{"compound": "MgSnCl6", "space_group": "R-3", "method": "MACE-MPA-0 (machine-learned potential)", "remark": "without LO-TO splitting", "ω_max(Γ) [1/cm]": 303}
{"compound": "Ge4SSeTe2", "space_group": "R3m", "system": "at 1.5 GPa", "method": "PBEsol", "remark": "without LO-TO splitting", "ω_max(Γ) [1/cm]": 227}
{"compound": "SrLaCo2N2", "space_group": "P-4m2", "system": "on the lattice of SrLaRh2N2", "method": "r2SCAN", "remark": "without LO-TO splitting", "ω_max(Γ) [1/cm]": 502}
{"compound": "SrVNO2", "space_group": "Ima2", "system": "on the lattice of SrNbNO2", "method": "r2SCAN", "remark": "without LO-TO splitting", "ω_max(Γ) [1/cm]": 933}
{"compound": "CaAg2S2", "space_group": "P-3m1", "method": "PBEsol", "remark": "without LO-TO splitting", "ω_max(Γ) [1/cm]": 259}
{"compound": "TiWSSe3", "space_group": "P3m1", "method": "GFN1-xTB (tight binding)", "remark": "doubtful: it relaxed to a cell whose proportions differ from the given one's by over 8%; without LO-TO splitting", "ω_max(Γ) [1/cm]": 333}
{"compound": "NiCu", "space_group": "Pm-3m", "system": "on the lattice of PdCu", "method": "HSE06", "remark": "without LO-TO splitting", "ω_max(Γ) [1/cm]": 191}
{"compound": "In2Sc3N5", "space_group": "C2/m", "method": "PET-MAD-S 1.6 (machine-learned potential)", "remark": "without LO-TO splitting", "ω_max(Γ) [1/cm]": 602}
{"compound": "MoRu2Al", "space_group": "P4/mmm", "method": "PBEsol", "remark": "without LO-TO splitting", "ω_max(Γ) [1/cm]": 352}
{"compound": "LuTiN2", "space_group": "R-3m", "method": "PBEsol", "remark": "without LO-TO splitting", "ω_max(Γ) [1/cm]": 609}
{"compound": "anti-rutile Ti2N", "system": "-0.75% uniaxial strain along [110]", "method": "GFN1-xTB (tight binding)", "remark": "without LO-TO splitting", "ω_max(Γ) [1/cm]": 370}
{"compound": "KTaAs2", "space_group": "I-42d", "system": "+1.6% biaxial strain in the (001) plane, other dimensions held", "method": "HSE06", "remark": "without LO-TO splitting", "ω_max(Γ) [1/cm]": 303}
{"compound": "D019 Fe3Sn", "space_group": "P6_3/mmc", "method": "r2SCAN", "remark": "without LO-TO splitting", "ω_max(Γ) [1/cm]": 266}
{"compound": "CdZnSeTe", "space_group": "I2_12_12_1", "system": "at 4 GPa", "method": "HSE06", "remark": "without LO-TO splitting", "ω_max(Γ) [1/cm]": 222}
{"compound": "LaPt3P", "space_group": "P4mm", "method": "HSE06", "remark": "without LO-TO splitting", "ω_max(Γ) [1/cm]": 399}
{"compound": "TiNi2Ga", "space_group": "P4/mmm", "method": "PBEsol", "remark": "without LO-TO splitting", "ω_max(Γ) [1/cm]": 303}
{"compound": "Pt4Pd6LiNi", "space_group": "I4/mmm", "method": "MACE-MPA-0 (machine-learned potential)", "remark": "without LO-TO splitting", "ω_max(Γ) [1/cm]": 425}
{"compound": "Zr2AgCd", "space_group": "P4/mmm", "method": "SOGGA", "remark": "without LO-TO splitting", "ω_max(Γ) [1/cm]": 179}
{"compound": "TaNb3C4", "space_group": "Pm-3m", "method": "r2SCAN", "remark": "without LO-TO splitting", "ω_max(Γ) [1/cm]": 588}
{"compound": "C15 TiCr2", "system": "+3.38% shear strain between [001] and [110]", "method": "PBEsol", "remark": "without LO-TO splitting", "ω_max(Γ) [1/cm]": 425}
{"compound": "Mg2GeZnO4", "space_group": "Pmm2", "system": "on the lattice of Mg2SnZnO4", "method": "r2SCAN", "remark": "without LO-TO splitting", "ω_max(Γ) [1/cm]": 574}
{"compound": "CaYPdAg", "space_group": "F-43m", "method": "HSE06", "remark": "without LO-TO splitting", "ω_max(Γ) [1/cm]": 201}
{"compound": "Sc2Te", "space_group": "I4/mmm", "system": "-3% biaxial strain in the (001) plane", "method": "HSE06", "remark": "without LO-TO splitting", "ω_max(Γ) [1/cm]": 327}
{"compound": "InGa3PAs3", "space_group": "R3m", "method": "GFN1-xTB (tight binding)", "remark": "without LO-TO splitting", "ω_max(Γ) [1/cm]": 338}